Simulation summary

* β-Si₃N₄(0001) with mixed OH/NH termination (6.0 and 6.0 groups per nm², respectively), reaction O-H* + SiMe2(NMe2)2 → O-SiMe2(NMe2)* + HNMe2 (SiMe2(NMe2)2 = bis(dimethylamino)dimethylsilane), surface cell area 1.50 nm², p = 10 Pa: transition-state theory on HSE06-D3(BJ)//r²SCAN+rVV10 (remark: r2SCAN+rVV10 missed its lab check on sticking probabilities; a lower path may exist; the slab has a lower form) log10 of the net rate per site in s⁻¹, ignoring competing reactions (150 °C) -2.0, log10 of the net rate per site in s⁻¹, ignoring competing reactions (250 °C) -2.1, log10 of the net rate per site in s⁻¹, ignoring competing reactions (350 °C) -2.2, log10 of the net rate per site in s⁻¹, ignoring competing reactions (450 °C) -2.2
* amorphous HfO2 with 6.7 OH per nm², reaction HfCl4 → HfCl3* + Cl* at a full inhibitor layer of benzenethiol (bound by PhSH + OH* → C6H5S* + H2O; 4.2 per nm²), less one molecule per cell,, 1.19 nm² cell, gas at 10 Pa: transition-state theory on optB88-vdW//r²SCAN+rVV10 (remark: not checked against measurements; one patch of a glass that a learned potential made; the product can fall back, so it assumes a further step that takes 1 s; the top may be a constrained point on the way into the layer; with estimated vibrations) log10 of the net rate per site in s⁻¹, ignoring competing reactions (150 °C) -8.7, log10 of the net rate per site in s⁻¹, ignoring competing reactions (250 °C) -9.5, log10 of the net rate per site in s⁻¹, ignoring competing reactions (350 °C) -10.1
* dried a-SiO₂ with strained, exposed Si sites and 1.4 free OH/nm², reaction SiH3Me → SiCH5* + H* (SiH3Me = methylsilane), surface cell area 1.45 nm², p = 10 Pa: transition-state theory on ωB97M-V//r²SCAN+rVV10 (remark: r2SCAN+rVV10 missed its lab check on sticking probabilities; one patch of a glass that a learned potential made; the product can fall back, so it assumes a further step that takes 1 s; the slab has a lower form; with estimated vibrations) log10 of the net rate per site in s⁻¹, ignoring competing reactions (150 °C) -1.1, log10 of the net rate per site in s⁻¹, ignoring competing reactions (250 °C) -0.8, log10 of the net rate per site in s⁻¹, ignoring competing reactions (350 °C) -1.1, log10 of the net rate per site in s⁻¹, ignoring competing reactions (450 °C) -2.6
* bare W(110) surface, reaction 2 SiC4H11O3* → SiC4H10O3* + C4H10 + SiH2O3* at a full inhibitor layer of butyltrihydroxysilane (bound by Si(nBu)(OH)3 → SiC4H11O3* + ½ H2; 5.4 per nm²), slab cell with a surface area of 1.48 nm²: transition-state theory on rev-vdW-DF2//r²SCAN+rVV10 (remark: r2SCAN+rVV10 missed its lab check on layers' densities and losses; other bonds change too; the products may lie far above their lowest places) log10 of the net rate per site in s⁻¹, ignoring competing reactions (150 °C) -11.4, log10 of the net rate per site in s⁻¹, ignoring competing reactions (250 °C) -6.6, log10 of the net rate per site in s⁻¹, ignoring competing reactions (350 °C) -3.3, log10 of the net rate per site in s⁻¹, ignoring competing reactions (450 °C) -0.9
* bare Ru(0001), reaction Ru(EtCp)2 → C14H17Ru* + H* (by C-H scission; Ru(EtCp)2 = bis(ethylcyclopentadienyl)ruthenium) at a full inhibitor layer of trichloro(propyl)silane (bound by Si(nPr)Cl3 → SiC3H7Cl* + 2 Cl*; 1.3 per nm²), less one molecule per cell,, 1.57 nm² cell, gas at 10 Pa: transition-state theory on r²SCAN+rVV10 (remark: not checked against measurements; assumes that the H is carried off; with estimated vibrations) log10 of the net rate per site in s⁻¹, ignoring competing reactions (150 °C) 4.2, log10 of the net rate per site in s⁻¹, ignoring competing reactions (250 °C) 4.1, log10 of the net rate per site in s⁻¹, ignoring competing reactions (350 °C) 4.1
* amorphous TiO₂ surface bearing 4.1 OH groups per nm², reaction [C4H10O3P]H* + HfCl4 → [C4H10O3P]HfCl3* + HCl at a full inhibitor layer of butylphosphonic acid (bound by BuPO3H2 + OH* → PC4H10O3* + H2O; 3.4 per nm²), surface cell area 1.46 nm², p = 10 Pa: transition-state theory on optB88-vdW//r²SCAN+rVV10 (remark: not checked against measurements; an unconfirmed saddle; one patch of a glass that a learned potential made; with estimated vibrations) log10 of the net rate per site in s⁻¹, ignoring competing reactions (150 °C) 2.8, log10 of the net rate per site in s⁻¹, ignoring competing reactions (250 °C) 4.0, log10 of the net rate per site in s⁻¹, ignoring competing reactions (350 °C) 4.1
* clean TiN(100), reaction [C4H9S]* + Mo(NMe2)4 → NMe2* + [C4H9S]Mo(NMe2)3 (Mo(NMe2)4 = tetrakis(dimethylamido)molybdenum) at a full inhibitor layer of butanethiol (bound by BuSH → C4H9S* + ½ H2; 5.6 per nm²), surface cell area 1.78 nm², p = 10 Pa: transition-state theory on r²SCAN+rVV10 (remark: not checked against measurements; from a constrained structure, not a true saddle; its electronic state is in doubt; the final products' energy is unknown; the reference layer relaxed to a lower form; with estimated vibrations) log10 of the net rate per site in s⁻¹, ignoring competing reactions (150 °C) -83.6, log10 of the net rate per site in s⁻¹, ignoring competing reactions (250 °C) -68.9, log10 of the net rate per site in s⁻¹, ignoring competing reactions (350 °C) -58.9
* bare Mo(110), reaction SiH3(NiPr2) → SiH3* + NiPr2* (SiH3(NiPr2) = (diisopropylamino)silane), 1.12 nm² cell, gas at 10 Pa: transition-state theory on r²SCAN+rVV10 (remark: this method missed its lab check on sticking probabilities; the product can fall back, so it assumes a further step that takes 1 s; with estimated vibrations) log10 of the net rate per site in s⁻¹, ignoring competing reactions (150 °C) 0.3, log10 of the net rate per site in s⁻¹, ignoring competing reactions (250 °C) 0.2, log10 of the net rate per site in s⁻¹, ignoring competing reactions (350 °C) 0.1, log10 of the net rate per site in s⁻¹, ignoring competing reactions (450 °C) 0.1
* amorphous Ta₂O₅ surface bearing 4.7 OH groups per nm², reaction Ru(PhEt)(Et-chd) → RuC8H12* + C8H10* (Ru(PhEt)(Et-chd) = (1-ethyl-1,4-cyclohexadiene)(ethylbenzene)ruthenium), surface cell area 1.27 nm², p = 10 Pa: transition-state theory on optB88-vdW//r²SCAN+rVV10 (remark: r2SCAN+rVV10 missed its lab check on sticking probabilities; a by-product's leaving isn't counted; a lower path may exist; crowded by its periodic images; one patch of a glass that a learned potential made; the product can fall back, so it assumes a further step that takes 1 s; the saddle may be that of another motion; the slab has a lower form; with estimated vibrations) log10 of the net rate per site in s⁻¹, ignoring competing reactions (150 °C) -13.2, log10 of the net rate per site in s⁻¹, ignoring competing reactions (250 °C) -11.0, log10 of the net rate per site in s⁻¹, ignoring competing reactions (350 °C) -11.4, log10 of the net rate per site in s⁻¹, ignoring competing reactions (450 °C) -12.0
* amorphous Al₂O₃ surface bearing 7.2 OH groups per nm², reaction MoCl5 → MoCl4* + Cl* at a full inhibitor layer of pivalic acid (bound by tBuCOOH + OH* → C5H9O2* + H2O; 3.6 per nm²), less one molecule per cell,, surface cell area 1.11 nm², p = 10 Pa: transition-state theory on optB88-vdW//r²SCAN+rVV10 (remark: not checked against measurements; a surface atom is drawn up, over an unknown barrier; from a constrained structure, not a true saddle; in the adsorbed product the ligand only bridges to the surface; one patch of a glass that a learned potential made; other bonds change too; the constraint may raise the top; the slab has a lower form; with estimated vibrations) log10 of the net rate per site in s⁻¹, ignoring competing reactions (250 °C) -1.3, log10 of the net rate per site in s⁻¹, ignoring competing reactions (400 °C) -1.5, log10 of the net rate per site in s⁻¹, ignoring competing reactions (550 °C) -1.9
* bare Cu(111), reaction Hhfac → hfac* + H* (by O-H scission; Hhfac = hexafluoroacetylacetone (enol)), 0.88 nm² cell, gas at 10 Pa: transition-state theory on r²SCAN+rVV10 (remark: this method missed its lab check on sticking probabilities; assumes that the H is carried off) log10 of the net rate per site in s⁻¹, ignoring competing reactions (150 °C) 1.1, log10 of the net rate per site in s⁻¹, ignoring competing reactions (250 °C) 0.8, log10 of the net rate per site in s⁻¹, ignoring competing reactions (350 °C) 0.7, log10 of the net rate per site in s⁻¹, ignoring competing reactions (450 °C) 0.6